Relaxed structures from a DFT study of interstitial H near the interface of amorphous SiO2 on monolayer MoS2

They can include metastable forms and reference structures, such as a clean host or a free molecule. Learned potentials proposed many of the starting structures, and made any amorphous part.

A periodic cell (H9Mo16O86S32Si41, net moment 1 μB), relaxed in r2SCAN+rVV10:
184
Lattice="12.6898 0 0 0 10.9897 0 0 0 22.2049" pbc="T T T"
S 2.442 2.687 1.629
S 5.612 2.68 1.612
S 8.788 2.673 1.597
S 11.969 2.676 1.606
S 0.868 5.429 1.617
S 4.022 5.422 1.621
S 7.197 5.422 1.604
S 10.38 5.425 1.598
S 2.447 8.176 1.645
S 5.61 8.174 1.617
S 8.787 8.181 1.604
S 11.956 8.171 1.617
S 0.858 10.926 1.62
S 4.021 10.926 1.617
S 7.196 10.923 1.602
S 10.375 10.914 1.601
Mo 8.792 4.505 3.149
Mo 0.856 1.76 3.176
Mo 4.032 1.766 3.169
Mo 7.202 1.761 3.158
Mo 10.372 1.76 3.153
Mo 2.445 4.516 3.186
Mo 5.612 4.51 3.167
Mo 11.961 4.515 3.154
Mo 4.028 7.245 3.176
Mo 0.849 7.253 3.176
Mo 7.21 7.254 3.156
Mo 10.364 7.254 3.155
Mo 2.437 10.016 3.181
Mo 5.615 10.017 3.162
Mo 8.778 10.003 3.155
Mo 11.959 10.007 3.165
S 2.451 2.674 4.74
S 5.623 2.679 4.721
S 8.791 2.677 4.707
S 11.953 2.69 4.695
S 0.844 5.426 4.73
S 4.037 5.423 4.734
S 7.212 5.422 4.708
S 10.368 5.422 4.695
S 2.44 8.174 4.727
S 5.625 8.172 4.702
S 8.783 8.171 4.71
S 11.947 8.17 4.72
S 0.846 10.923 4.733
S 4.03 10.933 4.72
S 7.203 10.926 4.713
S 10.362 10.913 4.692
H 4.932 8.848 6.705
H 11.482 6.643 6.863
O 10.807 1.41 7.249
H 10.869 0.458 7.382
O 4.633 9.307 7.506
H 3.103 2.209 7.611
O 10.92 3.992 7.667
O 10.987 6.685 7.692
H 10.236 8.365 7.656
O 0.54 2.663 7.817
O 9.742 9.193 7.79
Si 11.573 2.571 8.022
O 7.22 9.922 8.025
Si 5.671 10.076 8.444
O 5.206 0.669 8.523
O 3.048 2.202 8.594
Si 10.817 5.332 8.574
Si 8.442 9.118 8.736
Si 1.408 2.403 9.146
O 7.981 7.606 9.098
O 9.351 5.369 9.249
Si 4.601 1.82 9.422
O 5.475 3.14 9.388
O 6.629 5.408 9.443
O 11.463 2.333 9.653
O 12.02 5.239 9.662
O 0.964 0.987 9.8
Si 8.031 6.154 9.772
O 5.57 9.541 9.965
O 1.37 3.596 10.218
Si 5.535 4.535 10.235
O 4.036 5.118 10.202
O 8.755 9.834 10.153
O 1.684 6.174 10.377
O 11.214 10.803 10.415
Si 12.147 1.123 10.485
Si 0.599 5.001 10.61
O 3.849 7.645 10.587
O 4.151 1.536 10.919
Si 3.18 6.248 10.978
O 9.131 1.27 11.113
Si 4.557 8.982 11.072
Si 9.709 10.733 11.051
O 3.392 10.085 11.332
O 8.088 6.115 11.394
O 5.864 4.373 11.813
O 10.552 5.982 11.946
O 12.447 1.547 12.013
Si 3.677 0.495 12.091
O 9.107 3.698 12.161
O 0.203 5.054 12.194
O 6.957 2.147 12.331
Si 8.587 2.174 12.345
Si 9.127 5.323 12.341
O 5.435 8.756 12.417
O 0.685 10.122 12.497
O 3.151 6.038 12.591
O 9.752 10.148 12.567
O 2.344 1.146 12.707
O 12.497 7.648 12.699
Si 11.879 6.161 12.849
Si 0.803 0.7 12.916
Si 6.063 3.315 13.016
O 4.829 0.177 13.183
Si 0.656 8.802 13.435
Si 5.774 9.883 13.543
O 7.311 10.341 13.534
O 4.65 2.815 13.63
O 2.183 8.268 13.639
O 9.029 1.384 13.708
Si 8.858 10.746 13.8
O 8.872 5.65 13.891
Si 2.781 6.793 13.982
O 6.899 3.908 14.274
O 0.384 0.902 14.445
O 11.419 6.005 14.397
O 1.612 6.034 14.835
O 4.141 6.918 14.861
O 0.029 9.291 14.861
Si 9.921 6.088 15.04
O 5.43 9.252 14.977
O 2.787 3.839 15.128
Si 4.057 2.877 15.15
O 9.376 10.151 15.188
O 9.375 7.54 15.492
Si 0.273 10.732 15.579
O 3.6 1.418 15.663
Si 4.788 8.035 15.838
Si 6.767 3.711 15.887
Si 1.808 4.838 15.927
O 5.182 3.488 16.15
O 9.931 5.047 16.271
Si 9.269 8.951 16.272
O 7.58 2.386 16.371
O 0.504 3.983 16.416
O 1.686 10.697 16.351
O 11.802 0.212 16.545
O 7.373 4.961 16.727
O 5.94 7.46 16.84
O 3.626 8.673 16.761
Si 2.695 0.852 16.884
O 7.868 9.174 17.081
O 2.491 5.437 17.269
O 10.533 8.965 17.255
O 9.617 1.18 17.515
Si 8.841 4.963 17.471
O 1.869 2.049 17.576
Si 8.361 2.142 17.789
Si 0.621 3.075 17.789
O 3.656 0.118 17.947
Si 11.157 0.879 17.861
Si 6.673 8.444 17.932
Si 3.845 9.507 18.142
O 11.977 2.248 18.169
O 8.938 3.578 18.293
O 9.147 6.211 18.418
O 5.444 9.365 18.511
Si 11.134 9.147 18.75
H 6.83 0.801 18.783
O 12.667 8.621 18.753
O 7.366 1.585 18.927
Si 2.144 5.286 18.869
O 1.034 4.088 18.98
O 11.192 10.757 19.048
O 7.392 7.842 19.244
O 2.711 8.981 19.157
O 1.542 6.655 19.425
Si 8.868 7.251 19.636
Si 1.318 8.241 19.606
H 3.86 4.094 19.706
O 3.478 4.973 19.72
O 10.083 8.34 19.694
O 8.842 6.543 21.07
O 0.956 8.67 21.108
H 8.048 6.136 21.432
H 1.594 8.531 21.822

A periodic cell (H9Mo16O86S32Si41, charge -1), relaxed in r2SCAN+rVV10:
184
Lattice="12.6898 0 0 0 10.9897 0 0 0 22.2049" pbc="T T T"
S 11.858 2.786 1.431
S 0.773 10.977 1.446
S 7.113 0.035 1.492
S 10.292 0.013 1.471
S 3.943 0.058 1.524
S 2.393 2.797 1.522
S 5.517 2.777 1.526
S 8.703 2.777 1.475
S 0.809 5.507 1.524
S 3.936 5.503 1.534
S 7.121 5.521 1.5
S 10.309 5.518 1.496
S 11.882 8.237 1.501
S 2.375 8.263 1.533
S 5.536 8.282 1.506
S 8.715 8.275 1.495
Mo 0.755 1.84 2.92
Mo 7.139 1.865 3.048
Mo 10.298 1.858 3.017
Mo 8.719 4.601 3.044
Mo 11.886 4.587 3.038
Mo 7.137 7.358 3.05
Mo 8.705 10.101 3.04
Mo 11.883 10.088 3.028
Mo 3.942 1.897 3.124
Mo 2.387 4.578 3.137
Mo 5.55 4.613 3.073
Mo 0.782 7.343 3.072
Mo 10.296 7.348 3.053
Mo 3.962 7.355 3.066
Mo 2.348 10.114 3.055
Mo 5.538 10.12 3.061
S 11.929 2.751 4.55
S 3.939 0.027 4.623
S 7.133 0.038 4.61
S 10.297 0.024 4.566
S 0.769 0.078 4.577
S 5.58 2.786 4.633
S 8.739 2.77 4.601
S 0.753 5.516 4.638
S 3.981 5.541 4.644
S 7.15 5.528 4.612
S 10.306 5.505 4.596
S 2.365 8.282 4.618
S 5.556 8.277 4.599
S 8.713 8.274 4.608
S 11.88 8.273 4.614
S 2.53 2.863 4.881
H 3.495 3.411 5.763
H 4.958 8.931 6.663
H 11.524 6.551 6.928
O 11.065 1.366 7.137
H 10.903 0.467 7.442
O 4.639 9.477 7.395
O 10.981 3.943 7.675
O 11.017 6.616 7.748
H 10.265 8.337 7.705
O 9.747 9.156 7.796
O 0.633 2.691 7.914
Si 11.688 2.536 8.038
O 7.227 9.859 8.03
Si 5.678 10.072 8.463
Si 10.836 5.25 8.62
O 5.3 0.637 8.718
Si 8.449 9.073 8.751
O 3.112 2.134 8.866
O 8.041 7.548 9.111
Si 1.554 2.319 9.204
O 9.352 5.284 9.266
Si 4.574 1.82 9.514
O 5.521 3.119 9.454
O 6.629 5.4 9.497
O 11.411 2.235 9.634
O 11.997 5.149 9.748
O 0.942 0.905 9.789
Si 8.052 6.102 9.796
O 5.551 9.302 9.882
O 8.749 9.794 10.169
O 1.316 3.466 10.348
Si 5.549 4.497 10.288
O 4.061 5.111 10.274
O 1.659 6.06 10.443
O 11.212 10.736 10.435
Si 12.155 1.062 10.469
Si 0.584 4.874 10.686
O 3.715 7.63 10.721
O 9.13 1.219 11.148
O 4.41 1.54 11.105
Si 3.145 6.179 11.054
Si 4.549 8.936 11.071
Si 9.714 10.685 11.069
O 3.475 10.124 11.314
O 8.122 6.073 11.42
O 5.883 4.351 11.879
O 12.445 1.466 12.016
O 10.569 5.977 11.995
Si 3.757 0.497 12.145
O 9.151 3.657 12.189
O 0.188 4.981 12.277
O 6.99 2.121 12.408
Si 8.614 2.137 12.38
Si 9.155 5.282 12.367
O 5.464 8.736 12.402
O 0.758 10.067 12.519
O 9.756 10.092 12.585
O 2.376 1.134 12.684
O 3.118 5.941 12.67
O 12.55 7.6 12.745
Si 0.848 0.66 12.897
Si 11.899 6.127 12.897
Si 6.074 3.282 13.068
O 4.787 0.086 13.335
Si 0.707 8.761 13.469
O 7.318 10.331 13.531
Si 5.795 9.82 13.564
O 9.073 1.341 13.738
O 4.671 2.776 13.714
O 2.225 8.213 13.708
Si 8.867 10.707 13.809
O 8.887 5.591 13.921
Si 2.793 6.727 14.048
O 6.907 3.876 14.336
O 0.45 0.867 14.44
O 11.429 5.996 14.446
O 1.628 6.008 14.945
O 4.17 6.828 14.91
O 0.063 9.267 14.884
O 5.554 9.109 14.984
Si 9.925 6.045 15.07
Si 4.083 2.84 15.232
O 2.835 3.832 15.242
O 9.356 10.099 15.204
O 9.345 7.482 15.528
Si 0.292 10.719 15.583
O 3.594 1.39 15.744
Si 6.793 3.659 15.942
Si 4.838 7.954 15.859
Si 1.837 4.814 16.032
O 5.219 3.421 16.236
O 9.953 4.999 16.299
Si 9.252 8.904 16.285
O 7.616 2.336 16.421
O 1.665 10.683 16.427
O 11.787 0.212 16.512
O 0.534 3.947 16.502
O 3.674 8.662 16.732
O 7.401 4.906 16.785
O 5.948 7.379 16.907
Si 2.693 0.82 16.961
O 7.865 9.124 17.116
O 10.531 8.929 17.249
O 2.49 5.421 17.392
Si 8.875 4.91 17.507
O 9.628 1.108 17.594
O 1.884 2.014 17.678
Si 8.387 2.096 17.843
Si 11.183 0.824 17.873
Si 0.632 3.033 17.871
O 3.651 0.056 18.009
Si 6.682 8.387 17.974
Si 3.858 9.443 18.146
O 11.986 2.195 18.212
O 8.994 3.528 18.331
O 9.179 6.166 18.445
O 5.447 9.299 18.551
O 12.68 8.498 18.681
Si 11.166 9.078 18.729
H 6.714 0.902 18.792
O 7.391 1.554 18.987
Si 2.131 5.234 18.98
O 11.279 10.681 19.037
O 1 4.053 19.072
O 2.724 8.85 19.124
O 7.418 7.797 19.284
O 1.508 6.582 19.592
Si 1.305 8.184 19.6
O 3.508 4.827 19.716
Si 8.899 7.21 19.654
O 10.118 8.295 19.699
H 3.532 4.774 20.676
O 0.898 8.773 21.035
O 8.878 6.499 21.087
H 8.075 6.121 21.46
H 1.509 8.693 21.782

A periodic cell (H9Mo16O86S32Si41, charge -1), relaxed in r2SCAN+rVV10:
184
Lattice="12.6898 0 0 0 10.9897 0 0 0 22.2049" pbc="T T T"
S 2.197 2.714 1.572
S 5.377 2.707 1.57
S 8.55 2.701 1.572
S 11.72 2.707 1.571
S 3.785 5.45 1.579
S 6.966 5.449 1.572
S 10.141 5.449 1.581
S 0.617 5.455 1.582
S 2.209 8.195 1.611
S 5.374 8.199 1.577
S 8.552 8.208 1.58
S 11.717 8.195 1.581
S 0.612 10.95 1.577
S 3.782 10.949 1.57
S 6.957 10.947 1.574
S 10.132 10.942 1.572
Mo 0.617 1.792 3.131
Mo 3.786 1.795 3.122
Mo 6.962 1.79 3.129
Mo 10.134 1.786 3.128
Mo 2.203 4.537 3.14
Mo 5.375 4.535 3.129
Mo 8.553 4.531 3.13
Mo 11.721 4.537 3.134
Mo 0.611 7.281 3.143
Mo 3.796 7.275 3.139
Mo 6.97 7.283 3.125
Mo 10.131 7.282 3.136
Mo 2.2 10.043 3.138
Mo 5.37 10.037 3.13
Mo 8.543 10.03 3.133
Mo 11.718 10.031 3.132
S 2.204 2.702 4.692
S 5.373 2.704 4.686
S 8.552 2.7 4.691
S 11.72 2.707 4.673
S 0.612 5.448 4.702
S 3.793 5.445 4.697
S 6.966 5.449 4.684
S 10.129 5.447 4.69
S 2.205 8.204 4.696
S 5.385 8.194 4.675
S 8.543 8.198 4.693
S 11.714 8.202 4.696
S 10.125 10.942 4.678
S 0.61 10.955 4.697
S 3.783 10.966 4.679
S 6.954 10.951 4.69
H 4.755 8.912 6.945
O 10.717 1.389 7.241
O 4.751 9.808 7.295
H 11.93 6.713 7.379
H 10.782 0.463 7.497
O 0.477 2.51 7.718
O 10.93 3.946 7.668
H 10.316 8.245 7.689
O 9.81 9.079 7.716
O 11.049 6.608 7.754
Si 11.591 2.503 8.045
O 7.333 9.835 8.013
H 2.312 3.768 8.231
Si 5.807 10.129 8.478
Si 10.846 5.233 8.638
Si 8.562 9.075 8.744
O 5.614 0.674 8.895
O 3.217 1.779 8.909
Si 1.713 2.555 8.915
O 8.121 7.579 9.167
O 9.356 5.296 9.255
O 5.486 3.199 9.388
Si 4.666 1.812 9.55
O 6.654 5.455 9.489
O 1.021 1.059 9.631
O 11.4 2.311 9.662
O 12.011 5.177 9.746
O 5.553 9.146 9.739
Si 8.082 6.121 9.822
O 8.921 9.844 10.113
O 4.106 5.245 10.245
O 1.273 3.438 10.333
Si 5.551 4.549 10.252
Si 12.32 1.179 10.393
O 1.655 6.073 10.444
O 11.361 10.828 10.397
Si 0.609 4.846 10.672
O 3.614 7.733 10.775
Si 3.133 6.234 11.045
Si 4.587 8.967 11.006
Si 9.875 10.75 11.021
O 9.198 1.244 11.13
O 4.601 1.655 11.181
O 3.634 10.25 11.222
O 8.153 6.057 11.444
O 5.887 4.365 11.841
O 12.573 1.511 11.978
O 10.608 6.059 12.003
Si 3.893 0.574 12.135
O 9.264 3.679 12.189
O 0.209 4.996 12.271
O 5.55 8.768 12.307
O 7.087 2.175 12.418
Si 8.71 2.164 12.364
Si 9.227 5.3 12.372
O 0.88 10.101 12.494
O 9.896 10.13 12.537
O 2.504 1.166 12.693
O 3.154 5.957 12.66
O 12.635 7.634 12.734
Si 0.965 0.704 12.847
Si 11.962 6.169 12.88
Si 6.121 3.314 13.031
O 4.888 0.086 13.337
Si 0.794 8.803 13.44
O 7.43 10.321 13.446
Si 5.903 9.821 13.49
O 9.162 1.353 13.719
O 4.745 2.783 13.722
O 2.305 8.247 13.714
Si 8.973 10.717 13.742
O 8.963 5.581 13.935
Si 2.848 6.75 14.03
O 6.925 3.967 14.3
O 0.559 0.905 14.401
O 11.5 6.046 14.441
O 1.677 6.034 14.925
O 4.223 6.836 14.907
O 5.692 9.069 14.901
O 0.14 9.309 14.856
Si 10.001 6.063 15.065
Si 4.155 2.864 15.229
O 9.431 10.102 15.152
O 2.916 3.868 15.254
O 9.387 7.486 15.532
Si 0.357 10.768 15.535
O 3.651 1.422 15.752
Si 4.923 7.982 15.805
Si 6.858 3.711 15.895
Si 1.885 4.844 16.003
O 5.296 3.437 16.244
Si 9.318 8.928 16.244
O 7.715 2.393 16.339
O 10.039 5.033 16.315
O 11.825 0.258 16.442
O 0.587 3.962 16.468
O 1.691 10.737 16.452
O 3.779 8.754 16.659
O 7.468 4.944 16.768
O 6.006 7.412 16.892
Si 2.74 0.861 16.961
O 7.938 9.167 17.091
O 10.601 8.947 17.213
O 2.505 5.467 17.377
Si 8.938 4.931 17.496
O 9.674 1.117 17.574
O 1.961 2.071 17.697
Si 11.238 0.847 17.815
Si 8.438 2.12 17.776
Si 0.678 3.065 17.841
Si 6.751 8.429 17.936
O 3.698 0.099 18.016
Si 3.936 9.487 18.096
O 12.037 2.216 18.174
O 9.033 3.539 18.314
O 9.234 6.157 18.48
O 5.522 9.352 18.519
H 6.813 0.836 18.672
O 0.061 8.51 18.667
Si 11.239 9.103 18.684
O 7.386 1.58 18.879
O 1.021 4.092 19.048
Si 2.161 5.263 18.963
O 11.36 10.706 18.985
O 2.804 8.853 19.061
O 7.486 7.84 19.252
H 4.008 4.123 19.505
O 1.593 6.611 19.619
Si 8.964 7.257 19.634
Si 1.388 8.213 19.567
O 10.191 8.33 19.67
O 3.497 4.883 19.794
O 1.004 8.832 21.005
O 8.919 6.612 21.108
H 8.13 6.139 21.388
H 1.601 8.692 21.751

A periodic cell (H9Mo16O86S32Si41, charge -1), relaxed in r2SCAN+rVV10:
184
Lattice="12.6898 0 0 0 10.9897 0 0 0 22.2049" pbc="T T T"
S 7.228 0.07 1.548
S 10.41 0.064 1.541
S 8.824 2.811 1.546
S 11.999 2.818 1.545
S 10.413 5.562 1.547
S 8.825 8.317 1.543
S 0.895 0.069 1.556
S 4.06 0.07 1.559
S 2.479 2.823 1.554
S 5.65 2.816 1.554
S 0.897 5.57 1.554
S 4.063 5.564 1.56
S 7.232 5.553 1.552
S 2.487 8.314 1.587
S 5.646 8.313 1.551
S 11.989 8.306 1.557
Mo 0.894 1.903 3.107
Mo 4.066 1.904 3.11
Mo 7.239 1.9 3.107
Mo 10.41 1.896 3.101
Mo 2.479 4.65 3.117
Mo 5.649 4.644 3.113
Mo 8.828 4.642 3.103
Mo 11.996 4.652 3.102
Mo 0.886 7.395 3.118
Mo 4.074 7.39 3.12
Mo 7.242 7.395 3.094
Mo 10.403 7.394 3.105
Mo 5.648 10.144 3.113
Mo 8.817 10.138 3.097
Mo 11.994 10.141 3.106
Mo 2.479 10.153 3.125
S 10.396 0.056 4.643
S 11.996 2.825 4.643
S 0.882 0.076 4.674
S 4.068 0.081 4.673
S 7.239 0.069 4.666
S 2.478 2.815 4.671
S 5.654 2.814 4.67
S 8.83 2.812 4.664
S 0.885 5.562 4.673
S 4.068 5.559 4.676
S 7.244 5.564 4.66
S 10.404 5.562 4.66
S 2.479 8.312 4.676
S 5.669 8.306 4.661
S 8.814 8.308 4.655
S 11.984 8.313 4.67
O 11.068 1.47 7.105
H 4.47 8.455 7.304
O 4.456 9.411 7.407
H 10.571 0.748 7.5
H 12.355 6.827 7.467
O 11.02 4.072 7.677
O 9.502 8.851 7.726
O 11.455 6.73 7.789
H 10.18 8.159 7.789
O 0.593 2.743 7.941
O 7.072 9.719 7.969
Si 11.651 2.638 8.063
Si 5.547 10.018 8.452
O 5.228 0.602 8.569
Si 11.052 5.389 8.638
Si 8.235 8.87 8.734
O 3.01 1.999 8.812
O 7.69 7.4 9.134
Si 1.492 2.258 9.219
O 9.608 5.688 9.204
O 5.371 3.121 9.29
H 5.303 5.869 9.319
Si 4.517 1.795 9.416
O 7.197 4.716 9.513
O 11.303 2.254 9.618
O 0.794 0.843 9.706
O 12.105 5.08 9.805
Si 8.122 5.969 9.782
O 5.451 9.271 9.88
Si 5.548 4.587 10.06
O 8.63 9.672 10.092
O 11.05 10.72 10.309
Si 12.02 1.022 10.405
O 1.284 3.337 10.427
O 3.873 4.678 10.573
O 1.67 5.995 10.581
Si 0.64 4.777 10.799
O 3.836 7.389 10.767
O 4.4 1.359 10.976
Si 9.561 10.623 10.97
O 8.96 1.15 11.059
Si 4.519 8.786 11.091
Si 3.183 5.966 11.173
O 3.393 9.935 11.333
O 8.212 6.119 11.407
O 5.962 4.432 11.73
Si 3.699 0.381 12.038
O 12.333 1.368 11.959
O 10.617 5.864 12.045
O 9.121 3.613 12.138
Si 8.52 2.113 12.3
O 6.907 2.133 12.394
O 0.213 4.863 12.385
Si 9.156 5.235 12.356
O 5.46 8.688 12.417
O 2.306 1.053 12.516
O 0.666 9.991 12.483
O 9.655 10.041 12.491
Si 0.787 0.593 12.804
O 3.099 5.914 12.808
O 12.568 7.504 12.817
Si 6.009 3.385 12.92
Si 11.921 6.027 12.97
O 4.708 0.053 13.277
Si 0.68 8.725 13.484
Si 5.741 9.818 13.545
O 7.259 10.338 13.53
O 9.038 1.313 13.644
O 4.599 2.853 13.583
Si 8.821 10.688 13.735
O 2.219 8.252 13.755
O 8.89 5.526 13.922
Si 2.769 6.764 14.118
O 6.807 3.966 14.239
O 0.459 0.849 14.361
O 11.419 5.933 14.517
O 0.033 9.272 14.889
O 1.578 6.09 15.021
O 4.138 6.853 14.999
O 5.503 9.152 14.995
Si 4.015 2.878 15.093
Si 9.896 6.004 15.08
O 9.355 10.074 15.121
O 2.753 3.86 15.159
O 9.315 7.455 15.518
Si 0.26 10.746 15.535
O 3.505 1.433 15.63
Si 6.712 3.703 15.823
Si 4.812 8.007 15.891
Si 1.799 4.828 16.009
O 5.144 3.421 16.139
Si 9.258 8.903 16.223
O 7.573 2.392 16.296
O 9.874 4.996 16.346
O 11.74 0.28 16.434
O 1.604 10.738 16.432
O 0.478 3.994 16.491
O 7.291 4.937 16.722
O 3.648 8.717 16.769
Si 2.652 0.89 16.888
O 5.931 7.46 16.952
O 7.894 9.167 17.093
O 10.555 8.931 17.177
O 2.515 5.353 17.377
O 9.583 1.183 17.52
Si 8.736 4.925 17.492
O 1.87 2.086 17.646
Si 8.289 2.112 17.733
Si 11.132 0.877 17.797
Si 0.593 3.078 17.847
O 3.641 0.163 17.943
Si 6.686 8.495 17.966
Si 3.859 9.559 18.134
O 11.955 2.226 18.188
O 8.806 3.541 18.329
H 6.651 0.78 18.543
O 9.019 6.168 18.464
O 5.462 9.449 18.52
O 0.001 8.579 18.698
Si 11.159 9.117 18.662
O 7.259 1.476 18.806
Si 2.118 5.249 18.956
O 11.216 10.724 18.959
O 0.96 4.093 19.063
O 2.736 8.994 19.157
O 7.402 7.937 19.307
O 1.571 6.654 19.501
H 3.901 4.094 19.644
Si 8.862 7.277 19.629
Si 1.336 8.25 19.575
O 10.121 8.313 19.632
O 3.413 4.891 19.861
O 8.862 6.625 21.102
O 0.944 8.738 21.062
H 8.098 6.118 21.392
H 1.62 8.68 21.749

A periodic cell (H9Mo16O86S32Si41, charge +1), relaxed in r2SCAN+rVV10:
184
Lattice="12.6898 0 0 0 10.9897 0 0 0 22.2049" pbc="T T T"
S 8.759 2.717 1.545
S 11.932 2.722 1.542
S 10.344 5.468 1.544
S 8.765 8.225 1.545
S 7.169 10.963 1.547
S 10.345 10.963 1.541
S 2.427 2.729 1.555
S 5.592 2.723 1.554
S 0.839 5.482 1.605
S 4.01 5.468 1.564
S 7.17 5.46 1.55
S 2.433 8.227 1.593
S 5.585 8.215 1.555
S 11.936 8.228 1.553
S 0.836 10.973 1.562
S 4.003 10.967 1.557
Mo 0.835 1.818 3.111
Mo 4.008 1.806 3.113
Mo 7.177 1.803 3.108
Mo 10.346 1.801 3.103
Mo 2.46 4.533 3.133
Mo 8.758 4.549 3.104
Mo 11.896 4.537 3.111
Mo 5.595 4.551 3.119
Mo 4.012 7.296 3.129
Mo 7.184 7.297 3.097
Mo 10.348 7.307 3.102
Mo 0.827 7.355 3.136
Mo 8.757 10.048 3.102
Mo 2.425 10.067 3.131
Mo 5.59 10.051 3.113
Mo 11.927 10.058 3.11
S 0.821 5.469 4.589
S 2.429 2.702 4.682
S 5.599 2.716 4.673
S 8.762 2.716 4.666
S 11.924 2.715 4.652
S 4.031 5.467 4.69
S 7.184 5.47 4.664
S 10.321 5.473 4.658
S 2.433 8.243 4.692
S 5.613 8.212 4.661
S 8.757 8.217 4.66
S 11.911 8.247 4.679
S 0.823 10.982 4.676
S 4.016 10.978 4.675
S 7.177 10.964 4.668
S 10.329 10.961 4.651
H 0.781 5.446 5.947
H 10.588 6.625 6.925
O 11.187 1.326 7.15
H 4.708 8.562 7.24
O 4.67 9.512 7.381
H 10.728 0.575 7.544
O 10.976 3.945 7.666
O 11.093 6.603 7.747
O 9.742 9.237 7.774
O 0.647 2.747 7.904
H 10.462 8.609 7.933
O 7.25 9.884 8.04
Si 11.707 2.556 8.062
Si 5.701 10.108 8.486
Si 10.835 5.25 8.638
O 5.304 0.672 8.654
O 3.119 2.162 8.843
Si 8.464 9.095 8.776
O 8.089 7.548 9.068
Si 1.567 2.353 9.205
O 9.331 5.252 9.234
O 5.532 3.144 9.422
Si 4.584 1.847 9.493
O 6.62 5.44 9.474
O 11.407 2.258 9.64
O 12.015 5.185 9.73
O 0.939 0.939 9.761
Si 8.057 6.108 9.787
O 5.585 9.328 9.89
O 4.059 5.124 10.24
O 8.778 9.772 10.203
O 1.321 3.5 10.339
Si 5.551 4.518 10.271
O 1.673 6.094 10.421
O 11.215 10.759 10.427
Si 12.163 1.081 10.475
Si 0.599 4.913 10.689
O 3.753 7.646 10.662
Si 3.163 6.207 11.03
O 9.127 1.223 11.148
O 4.431 1.541 11.072
Si 4.565 8.95 11.075
Si 9.729 10.697 11.095
O 3.488 10.137 11.296
O 8.135 6.085 11.403
O 5.886 4.371 11.855
O 12.462 1.495 12.01
O 10.577 5.988 11.985
Si 3.772 0.512 12.129
O 9.156 3.671 12.178
O 0.201 5.019 12.27
O 6.99 2.145 12.401
Si 8.615 2.153 12.38
Si 9.164 5.295 12.364
O 5.468 8.742 12.406
O 0.758 10.098 12.507
O 3.149 5.983 12.642
O 9.784 10.115 12.609
O 2.392 1.159 12.654
O 12.542 7.633 12.737
Si 0.866 0.687 12.895
Si 11.901 6.158 12.897
Si 6.074 3.308 13.055
O 4.803 0.104 13.316
Si 0.71 8.791 13.456
O 7.331 10.336 13.525
Si 5.805 9.836 13.564
O 9.07 1.362 13.74
O 4.67 2.799 13.693
O 2.231 8.245 13.676
Si 8.874 10.728 13.822
O 8.889 5.611 13.914
Si 2.796 6.76 14.021
O 6.897 3.915 14.322
O 0.48 0.896 14.439
O 11.426 6.022 14.444
O 1.61 6.029 14.881
O 4.153 6.859 14.913
O 0.081 9.295 14.879
O 5.55 9.136 14.987
Si 9.922 6.07 15.066
Si 4.077 2.864 15.208
O 2.837 3.866 15.219
O 9.355 10.128 15.224
O 9.339 7.505 15.525
Si 0.294 10.747 15.579
O 3.577 1.416 15.716
Si 6.787 3.689 15.926
Si 4.825 7.985 15.859
Si 1.813 4.845 15.977
O 5.213 3.436 16.227
O 9.944 5.032 16.304
Si 9.253 8.922 16.289
O 7.625 2.372 16.398
O 11.766 0.23 16.487
O 0.521 3.964 16.456
O 1.644 10.725 16.462
O 3.666 8.702 16.736
O 7.384 4.934 16.785
O 5.93 7.409 16.917
Si 2.691 0.863 16.951
O 7.87 9.142 17.131
O 2.445 5.482 17.336
O 10.533 8.929 17.261
Si 8.861 4.937 17.502
O 9.622 1.137 17.601
O 1.912 2.078 17.675
Si 8.38 2.126 17.825
Si 0.629 3.071 17.834
Si 11.181 0.851 17.85
O 3.662 0.111 18
Si 6.673 8.417 17.974
Si 3.863 9.497 18.136
O 11.997 2.214 18.189
O 8.97 3.558 18.338
O 9.163 6.18 18.466
O 5.448 9.344 18.555
H 6.763 0.858 18.747
Si 11.155 9.108 18.737
O 12.662 8.507 18.754
Si 2.123 5.278 18.928
O 7.356 1.586 18.955
O 0.985 4.105 19.032
O 11.281 10.712 19.027
O 2.725 8.927 19.137
O 7.401 7.823 19.294
H 4.03 4.207 19.372
O 1.561 6.623 19.6
Si 8.89 7.25 19.646
Si 1.329 8.219 19.604
O 3.473 4.899 19.739
O 10.098 8.343 19.724
O 8.856 6.558 21.11
O 0.985 8.78 21.088
H 8.142 5.936 21.273
H 1.744 8.947 21.653
